Simulation summary

compound	space group	case	method	result
rucklidgeite (PbBi2Te4)	-	spin polarisation off	r2SCAN+rVV10	cell volume per atom 34.6 Å^3/atom
Lu2ZrO5	Pnma	-	r2SCAN	formation energy per atom -3.73 eV atom⁻¹
Sr3In2UO9	P2_1/c	(001) facet	r2SCAN	surface energy per unit area 1.12 J/m2
TaReSi	Pnma	-	r2SCAN	formation energy per atom -0.45 eV atom⁻¹